First-principles data

Substitutional Nb on the Sn site in Cu2ZnSnS4 (space group Pmn21) (1 in every 4 substituted) was studied in DFT-HSE06 (remark: doubtful: it includes the strain energy of another functional's geometry), where its substitution energy equals -0.85 eV.

Within r²SCAN+D3(BJ)-ATM, S substituting for O (site 1 of 2) in hexagonal BaTiO3 (space group P63/mmc) (1 in 18) is found to have a substitution energy of 3.56 eV.

Substitutional Nb on the Ti site (site 1 of 5) in Ti5Ta3N4 (space group P4mm) (1 in every 20 substituted) was studied in BEEF-vdW, where its substitution energy equals 0.28 eV.

Substitutional Y on the Sr site in SrMg6Al2 (space group P4/mmm) (1 in every 4 substituted) was studied in DFT-HSE06, where its substitution energy equals -0.14 eV.

Within SOGGA, Au substituting for Al in wurtzite AlN (space group P63mc) (1 in 36) (remark: doubtful: it includes the strain energy of another functional's geometry) is found to have a substitution energy of 7.91 eV.

Substitutional Co on the Ir site in IrRh (space group R-3m) (1 in every 16 substituted) was studied in DFT-r2SCAN, where its substitution energy equals 0.13 eV.

Within DFT-r2SCAN, substitutional S on the P site in skutterudite YRu4P12 (1 in every 24 substituted) is found to have a substitution energy of -0.30 eV.

Substitutional N on the O site in NaPt3O4 (space group Pm-3n) (1 in every 16 substituted) was studied in DFT-HSE06 (remark: doubtful: it includes the strain energy of another functional's geometry), where its substitution energy equals 2.97 eV.

Within DFT-r2SCAN, Ge substituting for Sb in Sr2Rh5Sb4 (space group Fmmm) (1 in 12) (remark: doubtful: a reported test of magnetic order or of stability may not show what is said of it) is found to have a substitution energy of -0.48 eV.

Within DFT (LDA), Ge substituting for Si in NiSiP2 (space group P3m1) (1 in 9) (remark: doubtful: it includes the strain energy of another functional's geometry) is found to have a substitution energy of 0.36 eV.

Within optPBE-vdW, Ag substituting for Au (site 6 of 7) in Pd2Au7CuSn6 (space group Pm) (1 in 14) (remark: doubtful: it includes the strain energy of another functional's geometry) is found to have a substitution energy of 0.09 eV.

Ti substituting for Hf in HfNb3V2N6 (space group P3m1) (1 in 4) was studied in PET-OMAD-S (machine-learned potential), where its substitution energy equals -0.40 eV.

Within DFT-r2SCAN, Au substituting for Ir (next to 10 Ir and 2 Ti) in TiIr7 (space group Fm-3m) (1 in 28) is found to have a substitution energy of 1.27 eV.

Within DFT-PBEsol, substitutional Cu on the Zn site in Ba2ZnNAs (space group P21/m) (1 in every 8 substituted) (remark: doubtful) is found to have a substitution energy of 0.83 eV.

Within DFT-HSE06, Al substituting for Pt in PtSi2 (space group Fm-3m) (1 in 16) is found to have a substitution energy of 3.54 eV.

Substitutional Si on the Sb site in PdPt2Sb2 (space group R-3m) (1 in every 14 substituted) was studied in MS1 (remark: doubtful: it includes the strain energy of another functional's geometry), where its substitution energy equals 0.15 eV.

Substitutional Sn on the Ga site in ordered In0.25Ga0.75P0.25Sb0.75 (space group R3m) (1 in every 12 substituted) was studied in r²SCAN+rVV10+SOC (remark: doubtful: it includes the strain energy of another functional's geometry), where its substitution energy equals 1.06 eV.

Within DFT-r2SCAN, substitutional Ga on the Sn site in HfSn3S7Se (space group R3m) (1 in every 12 substituted) is found to have a substitution energy of 0.87 eV.

Substitutional Al on the Cd site in K2NaCdF6 (space group I4/m) (1 in every 4 substituted) was studied in DFT-HSE06 (remark: doubtful: it includes the strain energy of another functional's geometry), where its substitution energy equals -9.91 eV.

Within PET-MAD-S 1.6 (machine-learned potential), substitutional Bi on the Nb site (site 2 of 2) in Nb2TiSiC4 (space group P3m1) (1 in every 8 substituted) is found to have a substitution energy of 3.89 eV.

Substitutional Bi on the Mo site in Mo2GaC MAX phase (1 in every 16 substituted) was studied in DFT-HSE06, where its substitution energy equals 4.71 eV.

Within PET-OMat-S (machine-learned potential), substitutional La on the Sr site in SrPt2Zn3 (space group P6/mmm) (1 in every 6 substituted) is found to have a substitution energy of -0.61 eV.

Substitutional Pb on the Sn site in Ba5Ga5Sn (space group P-6m2) (1 in every 4 substituted) was studied in PET-OMAD-S (machine-learned potential), where its substitution energy equals 0.19 eV.

Mo substituting for Ti in Zr2TiGa2 (space group C2/m) (1 in 7) was studied in DFT-r2SCAN, where its substitution energy equals 0.54 eV.

Substitutional Sn on the Sb site in Hf4AlC2Sb (space group P-6m2) (1 in every 4 substituted) was studied in DFT-PBEsol, where its substitution energy equals -0.14 eV.

Substitutional Nb on the Zr site in Sc3ZrSn2 (space group P-4m2) (1 in every 4 substituted) was studied in DFT-PBEsol, where its substitution energy equals 0.49 eV.

Within MACE-MPA-0 (machine-learned potential), substitutional Ir on the Si site (10-fold site) in Nb5Si3 (space group Fmmm) (1 in every 12 substituted) is found to have a substitution energy of 1.10 eV.

Within r²SCAN+SOC, Ti substituting for Zr (site 2 of 3) in Zr2S3 (space group P-31c) (1 in 16) (remark: doubtful: it includes the strain energy of another functional's geometry) is found to have a substitution energy of 0.42 eV.

Within SCAN+rVV10, P substituting for As in SC16 GaAs (space group Pa-3) (1 in 16) (remark: doubtful: it includes the strain energy of another functional's geometry) is found to have a substitution energy of -0.08 eV.

Within DFT-HSE06, substitutional Cl on the Se site in Zr2Se (space group P63/mmc) (1 in every 8 substituted) is found to have a substitution energy of 1.32 eV.

Substitutional Bi on the Ti site in MgLu2TiO6 (space group P21/c) (1 in every 4 substituted) was studied in r²SCAN+rVV10, where its substitution energy equals 8.96 eV.

Within DFT (LDA), Ga substituting for Al in Cs2AlF5 (space group P4/mmm) (1 in 4) (remark: doubtful: it includes the strain energy of another functional's geometry) is found to have a substitution energy of 3.77 eV.